Computed values

Calculations on C on O's site next to C on O's site in monoclinic HfO2 in P21/c (charge 0, at a 4-fold site of O and a 3-fold site of O, C1 symmetry, local vibrational mode: the only one, mainly a stretch of C-C) with DFT (r2SCAN) (remark: its lab check passed, but had no case like this) yield a harmonic wavenumber of 1327 cm-1 and a harmonic wavenumber (¹³C in place of ¹²C at both of the defect's C) of 1275 cm-1.

Calculations on the band of the O-H stretch of OH bonded to Hf (one mode per cell) at the reacting site after the step O-HfCl3* + H2O → O-HfCl2(OH)* + HCl (earlier: HfCl4 binds at O-H and loses Cl as HCl) on hydroxylated α-cristobalite SiO2(101) (single silanols, 4.9 OH/nm²) (1.6 nm² cell) with rev-vdW-DF2 (remark: such values missed their lab check in r2SCAN+rVV10; the product may have lower forms) yield a harmonic wavenumber of 3683 cm-1.

With rev-vdW-DF2, we obtain for the band of the scissor of BH2 bonded to two Ge (one mode per cell) at the reacting site after the step B2H6(g) → BH3* + BH3(g) (at the two atoms of one dimer (bare Ge and bare Ge)) on otherwise H-covered Si(001)-2×1, with its top layer of Ge (2.4 nm² cell) (remark: the product may have lower forms) a harmonic wavenumber of 1029 cm-1.

Calculations on the band of the antisymmetric Si-N stretch of NH bonded to two Si (one mode per cell) on β-Si3N4(0001) with surface densities of 6.0 nm⁻² for OH and 6.0 nm⁻² for NH (1.5 nm² cell) with DFT-PBEsol (remark: such values missed their lab check in r2SCAN+rVV10; less sure, as it couples to atoms that were held) yield a harmonic wavenumber of 876 cm-1.

Calculations on the band of the O-H stretch of OH bonded to two Al (the higher in wavenumber of 2 such; 2 modes per cell) at the reacting site before the step O-H* + MoOCl4 → O-MoOCl3* + HCl on hydroxylated (0001) surface of α-Al2O3 at a bridging OH coverage of 15.3 nm⁻² (1.4 nm² cell) with DFT-PBEsol (remark: such values missed their lab check in r2SCAN+rVV10) yield a harmonic wavenumber (intensity-weighted mean) of 3757 cm-1.